Simulation summary

compound & space group & case & functional & remark & result \\
\hline
In$_{2}$GeSiSe$_{6}$ & P31m, trigonal & - & G0W0 from r2SCAN (with r2SCAN's spin-orbit coupling added) & - & calculated min. direct gap (G0W0, incl. SOC) 1.99 eV; calculated ΔE$_{g}$ (direct minus fundamental, SOC-corrected G0W0) 0.26 eV \\
TiTe$_{5}$ & Cmcm, orthorhombic & - & r2SCAN+D3 & - & surface energy weighted by Wulff facet area fractions 0.29 J/m²; percentage of total facet area from the dominant form in the equilibrium morphology 41 %; flatness of the equilibrium crystal shape 2.07; elongation of the equilibrium crystal shape 1.28; Wadell sphericity of the Wulff polyhedron 0.83; formation energy ΔE$_{f}$ for a 5 nm crystallite -0.317 eV atom⁻¹ \\
Cu2CdSnTeS3 & Cm & - & r²SCAN & - & enthalpy of formation -0.44 eV atom⁻¹ \\
(101) HgSnAs$_{2}$ surface & I-42d, tetragonal & - & RPBE & - & surface energy σ 0.25 J/m² \\
B20 rhodium silicide & P2$_{1}$3, cubic & - & r²SCAN & - & B$_{0}$ 246 GPa \\
CaGeSe$_{2}$ & Pm, monoclinic & - & G0W0 from r2SCAN (with r2SCAN's spin-orbit coupling added) & - & calculated min. direct gap (G0W0, incl. SOC) 1.16 eV; calculated ΔE$_{g}$ (direct minus fundamental, SOC-corrected G0W0) 0.00 eV \\
CaRh$_{2}$Sn$_{4}$ & Pnma, orthorhombic & - & r²SCAN & - & net spin moment 0.00 Bohr magnetons per atom \\
Cs$_{2}$K$_{5}$Au$_{3}$ & Cmc2$_{1}$, orthorhombic & - & r2SCAN+rVV10 & - & enthalpy of formation -0.14 eV atom⁻¹ \\
InAsO$_{3}$ & R3m, rhombohedral & - & r²SCAN & - & formation energy E$_{f}$ of the most favorable swap defect between two different elements 3.60 eV \\
Sc2Mo3O12 & Pbcn & - & NEVPT2 & - & position of the Cr³⁺ ⁴T_2 absorption band 1.906 eV; ⁴A2→⁴T1(F) transition energy of Cr³⁺ 2.90 eV \\
Sr$_{2}$Mg$_{12}$Pt$_{7}$ & P-6, hexagonal & compare: mixture & GGA-PBEsol & - & V$_{0}$ (PBEsol) 19.79 A^3/atom; PBEsol formation energy -0.666 eV atom⁻¹ \\
(010) Ca$_{2}$BiCrO$_{6}$ surface & Cmc2$_{1}$, orthorhombic & - & r2SCAN+rVV10 & about 0.9 eV less on a face of like energy & EA (semi-local DFT) 4.42 eV; ionisation energy I at the semilocal level 4.88 eV \\
(010) LuNiGa$_{2}$ surface & Cmcm, orthorhombic & - & RPBE & on (010), C next to Lu, O to Ga and Lu & DFT-RPBE energy of side-by-side CO$_{2}$ dissociation products -1.74 eV \\
BaCa$_{2}$Cl$_{6}$ & P-31m, trigonal & - & r2SCAN+rVV10 & - & net spin moment 0.00 Bohr magnetons per atom \\
Y$_{4}$BeI$_{5}$ & C2/m, monoclinic & - & r2SCAN+rVV10 & - & elongation of the equilibrium crystal shape 2.24; flatness of the equilibrium crystal shape 1.295; percentage of total facet area from the dominant form in the equilibrium morphology 45 %; surface energy weighted by Wulff facet area fractions 0.33 J/m²; formation energy ΔE$_{f}$ for a 5 nm crystallite -1.054 eV atom⁻¹; Wadell sphericity of the Wulff polyhedron 0.77 \\
NaCdGeAs$_{2}$ & P-1, triclinic & - & r²SCAN & - & density 4.83 g/cm³; energy relative to competing phases 24 meV atom⁻¹; crystal binding energy relative to isolated atoms 2.66 eV atom⁻¹ \\